RuO₃(a) → RuO₂(a) + O(a) on the Ru(0001) surface with a preadsorbed silicon density of 15.7 atoms/nm², in-plane cell area 1.02 nm² by rev-vdW-DF2 (remark: this method missed its lab check on clean surfaces' barriers; the surface itself rearranges; an adsorbed state may be short-lived; the barrier may be far too high, as the path may not begin at the reactant's lowest pose; the layer is metastable; only an estimate, as no saddle converged) => activation energy from the adsorbed reactant 0.37 eV
SiH₂F-SiH₃ + HF₂⁻ + NH₄⁺ (aqueous Si–Si cleavage, Si cluster model), associative mechanism, 3 additional explicit waters, preformed etchant complex at 1 mol/L by r²SCAN-D4/SMD//B3LYP-D4 (remark: this method missed its lab check) => G(reactant complex) − G(separated reactants) at 25 °C 16.9 kJ mol⁻¹, free energy of activation from the separated reactants to the first transition state at 25 °C (Si–F bond formation with 2 hydrogen transfers) 25.4 kJ mol⁻¹, Gibbs free energy of the first intermediate (adduct) relative to the separated reactants at 25 °C 9.0 kJ mol⁻¹, Gibbs energy change from the separated reactants to transition state 2 (Si–Si bond scission) at 25 °C 71.7 kJ mol⁻¹, second-intermediate free energy referenced to the free reactants (bond broken, entering group bonded to the centre, 25 °C) 68.4 kJ mol⁻¹, ΔG(separated reactants → TS3, 25 °C) for Si–O formation coupled with 3 H transfers 61.2 kJ mol⁻¹
amorphous Ga₂O₃ (a-Ga₂O₃), Ga atom (bonded to 4 O at 1.84 to 1.89 Å) (the lower in coupling of 2 such), defect-free quenched configuration #7 by r²SCAN with semicore states (remark: such values missed their lab check; a learned potential made the glass) => quadrupole interaction constant C_Q of the ⁷¹Ga nucleus -5.9 MHz
theta-aluminium oxide, silicon–silicon defect pair (SiAl–SiAl), charge -2, Cs symmetry, local vibrational mode: the only one, mainly a stretch of O-Si by DFT-r2SCAN (remark: its lab check passed, but had no case like this; may lie within the host's longitudinal optical band) => harmonic frequency shift Δω of the defect with a ³⁰Si–³⁰Si pair relative to ²⁸Si–²⁸Si -5.5 cm⁻¹, harmonic wavenumber shift Δν for ¹⁸O-for-¹⁶O substitution at one oxygen atom 1.63 Å from the defect's silicon -24.9 cm⁻¹
amorphous In-Ga oxide (In:Ga = 1:2), O atom (neighbours Ga at 1.83 Å (which has 4 O), Ga at 1.93 Å (4 O), Ga at 1.94 Å (5 O)), defect-free, quenched sample 6 by DFT-r2SCAN (remark: not checked against measurements; a learned potential made the glass) => initial-state O 1s core-level shift (CLS) from the mean O binding energy in the defect-free film 0.61 eV
TiN(111)/m-HfO₂(001)/TiN(111) stack, Ti atom (bonded to 3 N at 2.00 to 2.14 Å and 3 O at 2.03 to 2.17 Å; bonded to the added O; in the electrode's outer plane) at interstitial O (0.9 Å outside the electrode's outer plane) in a stack by PBEsol ΔSCF on r²SCAN geometries (remark: atoms' shifts narrowly missed their lab check; one small model of the interface) => EB(Ti 2p, with defect) − EB(Ti 2p, same atom without defect) 0.34 eV, Ti 2p core-level shift in the initial-state approximation, with respect to the same atom in the absence of the defect 0.44 eV, screening part of the defect-induced Ti 2p core-level shift (same atom, with vs. without the defect) -0.10 eV
amorphous In-Ga-Zn oxide (In:Ga:Zn = 1:1:2), Zn atom (neighbours O at 1.87, 1.87 and 1.92 Å; nearest metal Zn at 2.83 Å; 2.45 Å from the defect) at an O vacancy (charge +2; the missing O was bonded to 2 In, 1 Ga and 1 Zn; nearest metals In at 2.3 Å, Zn at 2.5 Å, Ga at 2.8 Å, In at 2.8 Å and Ga at 3.0 Å) by HSE06 ΔSCF on r²SCAN geometries (remark: not checked against measurements; a learned potential made the glass; without the cell's charged background, about 0.2 eV higher per unit of positive charge) => Zn 2p core-level shift (CLS) from the mean Zn binding energy in the pristine film 1.06 eV
amorphous InZnO_x (In/Zn = 1/3), Zn atom (bonded to 4 O; 3.49 Å from the defect) at an O vacancy with one H 3.5 Å away (charge -1; as H on metal; the missing O was bonded to 1 In and 3 Zn; the metals nearest to the vacant site are Zn at 1.5 Å, Zn at 2.0 Å, Zn at 2.1 Å, In at 2.1 Å and In at 3.5 Å) by DFT-r2SCAN (remark: such values missed their lab check; a learned potential made the glass; it may ionize in a larger cell; metals trap two of the electrons, and in HSE06 such forms are almost never as stable as charge +1) => C_Q (e²qQ/h) of ⁶⁷Zn 20.3 MHz, ηQ 0.50
cobalt disilicide [No. 225], Al on Si's site near Si on Co's site by PBEsol + defect scattering theory (remark: not checked against measurements) => dρ_0/dc (c → 0) 7.04 μΩ cm per at.%
As_C at a C dangling-bond site backed by three Si atoms near the SiO₂/4H-SiC{0001} interface, distance from interface 2 0.9 Å, within 4H-SiC, (000-1) C-face in contact with SiO₂ by DFT-HSE06 (remark: one site in one model) => M_tot (spin) for charge state +1 1 μB, shortest bond distance from the As atom, to a neighbouring Si, charge state +1 2.291 Å, intrinsic atomic orbital (IAO) partial charge of As in charge state +1 -0.09 e, Hirshfeld spin moment of the As atom carrying the most spin, charge state +1 0.20 μB
titanium diboride [No. 191], vacancy-mediated niobium diffusion, substitutional on the Ti site, paired with a Ti vacancy, chemical potentials limited by the elemental phases or spontaneous vacancy formation, competing compounds neglected by PBEsol on r²SCAN geometries (remark: the same calculation in r2SCAN missed its lab check; may not be converged with the cell's size; diffusion in real samples may be far faster) => Ea for diffusion, equilibrium cv, Ti-rich 12.82 eV, Ea for diffusion, equilibrium cv, B-rich 9.43 eV
bare Mo(110) slab, C atom (bonded to H and 2 C, and to 2 Mo of the surface; one of 3 alike) of intact adsorbed HfCp(NMe2)3, surface coverage 0.89 nm⁻² by PBEsol ΔSCF on r²SCAN+rVV10 geometries (remark: its lab check passed, but had no case like this; partly dissociated, with a bond stretched by over 18%) => C 1s binding energy (referenced to the Fermi level, calibrated to one measured line) 284.28 eV
pristine m-HfO₂(-111) surface, band of the antisymmetric deformation of CH3 bonded to Si (6 modes per cell) at the reacting site after the step SiMe3Cl → SiMe3* + Cl*, in-plane cell area of 1.3 nm² by r²SCAN+rVV10 (remark: not checked against measurements; the product may have lower forms) => per-cell infrared absorption intensity for light polarized normal to the surface 4.9 km/mol
the reaction Ti(NH3)CpCl3* → Ti(HCl)(NH2)CpCl2* on N/Ti-terminated TiN(100) by harmonic transition-state theory on r²SCAN+rVV10//rev-vdW-DF2 (remark: the same calculation in rev-vdW-DF2 missed its lab check on barriers; the path's real top is probably higher; probably too high; only an estimate, as no saddle converged) => log10(k_rev/s⁻¹) at 300 °C -0.1
β-Si₃N₄(0001) (θ_F = 6.0 nm⁻², θ_NH = 6.0 nm⁻²), etch step (*N)2SiF2 + Cl(g) → (*N)SiClF2 + *N• (Cl• breaking the Si-N back bond, from the Si side; once the site has reacted with 1 HF; the site also has a dative bond to *NH2), surface area of 1.50 nm² per cell by HSE06-D3(BJ)//r²SCAN+rVV10 with a ωB97M-V cluster correction (remark: r2SCAN+rVV10 missed its lab check on barriers; any barrier to the etchant's arrival is left out; semilocal DFT tends to lower or remove radicals' barriers; the saddle covers only a later part of the step; the saddle may be that of another motion; without the halogen atom's spin-orbit coupling) => ETS − E_separated reactants 0.12 eV
amorphous phase of In-Ga-Zn-O with 4:1:1 cation stoichiometry, Ga atom (bonded to 4 O; 3.93 Å from the defect) at an O vacancy (charge +2; the missing O was bonded to 4 In; nearest metals In at 2.2 Å, In at 2.4 Å, In at 2.5 Å, In at 2.7 Å and In at 3.6 Å) by LAK on r²SCAN geometries (remark: such values missed their lab check; a learned potential made the glass; the sign means little, as η is near 1) => quadrupole interaction constant C_Q of the ⁷¹Ga nucleus -8.2 MHz
free-standing Hf₀.₅Zr₀.₅O₂ slab (parent phase: tetragonal P42/nmc, orientation: (001), cation layers: 6), indexed with a = 3.6 Å, b = 3.6 Å, c = 5.2 Å, alternating Hf/Zr layers, coverage of 2 NH₃ per 26 Å² surface cell on each side by one-shot HSE06 on r²SCAN+rVV10 orbitals and geometries (remark: not checked against measurements; the bare film is only metastable; it may have no barrier to the lower form; only metastable) => integral adsorption energy per NH₃, starting from the uncovered film (negative for exothermic uptake) -0.523 eV
NiCl₂ on NiSi₂(111) with Si termination and an H precoverage of 7.8 per nm², in-plane cell area 1.15 nm² by RPBE//rev-vdW-DF2 (remark: the same calculation in rev-vdW-DF2 missed its lab check on clean surfaces; the layer rearranges into a higher form than its reference, and a lower one may exist; it may split as it lands) => adsorption energy E_ads (negative = bound) -1.42 eV, ΔΔE_ads vs. clean surface (positive = weaker binding) 0.72 eV
Ge(100)-(2×1):H with one H per dimer atom, etch step (*Ge)2(*GeH)Ge(OH) + H2O(g) + NH3(g) → (*Ge)2Ge(OH)2 + *GeH2 + NH3(g) (H2O breaking the Ge-Ge dimer bond, with NH3 as the proton's relay), simulation cell of 1.28 nm² by rev-vdW-DF2//r²SCAN+rVV10 (remark: r2SCAN+rVV10 missed its lab check on barriers; a higher saddle may lie on the way; other bonds change too; the saddle covers only part of the step) => forward barrier from the adsorbed state 0.91 eV, energy of the transition state with respect to the infinitely separated reactants -0.05 eV, reverse barrier height measured from the adsorbed product state 0.60 eV
amorphous In-Ga-Zn oxide (In:Ga:Zn = 1:3:6), Ga atom (bonded to 4 O at 1.80 to 1.87 Å), defect-free, quenched sample 6 by r²SCAN with semicore states (remark: such values missed their lab check; a learned potential made the glass) => quadrupole interaction constant C_Q of the ⁷¹Ga nucleus 20.4 MHz
surface step Pt(CH₃)₂(CO)₂* + O* → Pt(CH₂)(CH₃)(CO)₂* + OH* on the (111) face of platinum by rev-vdW-DF2 => dTS(C-H), breaking bond 1.34 Å, hydrogen-oxygen distance in the activated complex (bond being formed) 1.28 Å, magnitude of the imaginary frequency at the transition state in the rigid-slab approximation 1441 cm⁻¹, transition-state net Bader charge of the adsorbate -0.61 e, ΔE_ZPE‡ for the forward reaction -0.20 eV
clean (10-10) surface of AlN, C atom (in C4H10AlO; bonded to 3 H and Al) of reacted AlMe2(OiPr) (split into C4H10AlO (on Al and N) and CH3 (on Al)), surface coverage 0.59 nm⁻² by PBEsol ΔSCF on r²SCAN+rVV10 geometries (remark: its lab check passed, but had no case like this; other products may be lower) => C 1s core ionization energy (relative to the vacuum level of the surface with no adsorbate, calibrated using one experimental peak) 288.81 eV
Ti₆₀Al₁₅C₂₅ (amorphous), melt-quench model, fixed atomic positions by LDA + Kubo-Greenwood on PBEsol geometries (remark: the same calculation in r2SCAN missed its lab check on glasses; some light atoms bonded to each other; a learned potential made the glass) => ρ(T → 0) 202 micro-ohm cm
Si₂Cl₆ on the (101) surface of α-cristobalite SiO₂ carrying 4.9 F atoms per nm², coverage 0.61 × 10¹⁴ cm⁻², molecular state by ωB97M-V//r²SCAN+rVV10 (remark: not checked against measurements) => adsorption energy (negative if bound) -0.53 eV
gaseous MnBr3, name: manganese tribromide by G0W0@ωB97X-D3(BJ)//ωB97X-D3(BJ) (remark: not checked against measurements) => ionisation energy of occupied level 13, counted from the highest, degenerate levels grouped 13.4 eV, ionisation energy of occupied level 14, counted from the highest, degenerate levels grouped 13.6 eV, ionisation energy of occupied level 15, counted from the highest, degenerate levels grouped 14.2 eV, ionisation energy of occupied level 16, counted from the highest, degenerate levels grouped 14.5 eV, ionisation energy of occupied level 17, counted from the highest, degenerate levels grouped 24.0 eV, ionisation energy of occupied level 18, counted from the highest, degenerate levels grouped 24.1 eV
a single Al adatom on Hf(0001) by DFT-PBEsol => d_min(adatom–Hf) at the lowest-energy adsorption site 2.78 Å, zad − z_top(clean) at the lowest-energy site 2.06 Å, size of the adatom's Hirshfeld spin moment at its lowest-energy binding site 0.00 μB, E_hcp − E_fcc -0.192 eV
(111)-oriented aluminum with 4.8 × 10¹⁴ fluorine atoms/cm² added to its bare surface, recoil ejection of AlF from the surface, kick along the outward normal to the group AlF as a whole with ligands that it shared with its neighbours, which has 8 Al-Al and 1 F-Al bonds to the surface and whose Al lies 4.36 Å below the highest atom, 0.83 nm² cell at 0 K by r²SCAN molecular dynamics (remark: this method missed its lab check on differences between elements' cohesive energies; it probably has to squeeze past another atom; the threshold for a recoil of one of its atoms alone could be quite different) => energy threshold for recoil-induced ejection (E_thr) 5.34 eV, minimum recoil energy for ejection over the removal energy at frozen geometry 1.05
non-crystalline TiSi₂O₆, one He atom, deepest energy well in a single cell, centered 2.87 Å from the closest atom of the undisturbed matrix, with a closest contact of 3.11 Å between He and O by PBE0-D3(BJ) on r²SCAN+rVV10 geometries (remark: not checked against measurements; a learned potential made the glass; bonds of the glass change; counted from a lower form of the glass) => ΔE_sol (free gas → dissolved state, negative if exothermic) -0.06 eV
substitutional Cl on the Ir site at the Σ3 (111)[1-10] symmetric tilt grain boundary of CsCl-type IrAl, segregation site: most compressed Ir, boundary area per solute atom = 0.62 nm² by DFT-r2SCAN (remark: not checked against measurements; the solute relaxes over 1 Å off that site) => energy change on moving the solute from a substitutional site in bulk IrAl to the segregation site -0.99 eV
the gas-phase protolysis Nb(OH)Cl4 + H2O → Nb(OH)2Cl3 + HCl by ωB97M-V//ωB97X-D3(BJ) (remark: this method missed its lab check on activation energies) => enthalpy of activation at 298 K (singlet pathway, from separated reactants) 1.8 kJ mol⁻¹
tetragonal PbTiO3 [P4mm], Pd on Pb's site by DFT-HSE06 (remark: this charge state isn't settled) => nearest-neighbour Pd–O distance, charge state 0 1.99 Å, magnitude of the Pd displacement from its lattice site for defect charge 0 1.40 Å, nearest-neighbour Pd–O distance, charge state -1 2.13 Å, magnitude of the Pd displacement from its lattice site for defect charge -1 1.36 Å, nearest-neighbour Pd–O distance, charge state -2 2.11 Å, magnitude of the Pd displacement from its lattice site for defect charge -2 1.50 Å
amorphous In-Zn oxide (In:Zn = 1:5), O atom (bonded to 1 In and 2 Zn; to 1 In and 3 Zn without the defect; 3.37 Å from the defect) at an O vacancy (charge +2; the missing O was bonded to 3 In and 1 Zn; nearest metals In at 2.3 Å, In at 2.4 Å, In at 2.7 Å, Zn at 2.8 Å and Zn at 3.2 Å) by HSE06 on r²SCAN geometries (remark: such values missed their lab check; a learned potential made the glass) => nuclear quadrupole coupling constant C_Q of ¹⁷O 3.18 MHz